DFT results

Q: What does transition-state theory on rev-vdW-DF2//r²SCAN+rVV10 (no better than guessing on published processes) give for the initial uptake of SiH3Cl with no inhibitor on Si(110), with one H on each top Si atom versus amorphous SiO2 with 4.1 OH per nm² (10 Pa precursor partial pressure) (remark: this method missed its lab check on sticking probabilities; first steps on ideal surfaces, not a film's selectivity; one patch of a glass that a learned potential made; the limits are for a further step that takes 1 s or no time; the slab has a lower form; this approach missed its lab check on selectivity)?
A: The lower limit of log10 of the uptake rate on H-terminated Si(110) over that on SiO2 (400 °C) is -9.1, the lower limit of log10 of the uptake rate on H-terminated Si(110) over that on SiO2 (500 °C) is -7.8, the lower limit of log10 of the uptake rate on H-terminated Si(110) over that on SiO2 (600 °C) is -6.8, the upper limit of log10 of the uptake rate on H-terminated Si(110) over that on SiO2 (400 °C) is -7.0, the upper limit of log10 of the uptake rate on H-terminated Si(110) over that on SiO2 (500 °C) is -6.0 and the upper limit of log10 of the uptake rate on H-terminated Si(110) over that on SiO2 (600 °C) is -5.3.